Simulation summary

At the HSE level, a neutral In vacancy (next to 1 Au, 1 Cu and 6 Sn) in AuCuInSn3 in P3m1 (36-atom cell, from the pure elements) (remark: doubtful: it includes the strain energy of another functional's geometry) shows a defect formation energy of 0.25 eV.